Simulation summary

orthorhombic Rb2AgNbS4 in Fddd / r²SCAN+rVV10 / net magnetic moment μ 0.0 μB/atom
YThN2 in P4/mmm / r2SCAN / net magnetic moment μ 0.0 μB/atom
marcasite-type OsP2 in Pnnm / r²SCAN+rVV10 / net magnetic moment μ 0.0 μB/atom
tetragonal Ba4Zr3O10 in I4/mmm / r²SCAN+rVV10 / net magnetic moment μ 0.0 μB/atom
orthorhombic Lu2Se2S in Fddd / rev-vdW-DF2 / net magnetic moment μ 0.0 μB/atom
tetragonal Pd5BiSe in P4/mmm / r2SCAN / net magnetic moment μ 0.0 μB/atom
cubic ZrWTc2 in Fm-3m / r2SCAN / net magnetic moment μ 0.0 μB/atom
Li2PbSiO4 in P3121 / r2SCAN / net magnetic moment μ 0.0 μB/atom
monoclinic Na3BiO4 in P2/c / r2SCAN / net magnetic moment μ 0.0 μB/atom
rhombohedral CaGa2As2 in R-3m / r2SCAN / net magnetic moment μ 0.0 μB/atom
LaYTa2(PO4)4(SO4)2 in P1 / HSE06 / net magnetic moment μ 0.0 μB/atom
monoclinic MgNbOF5·4H2O in P21 / r²SCAN+U+rVV10 / net magnetic moment μ 0.0 μB/atom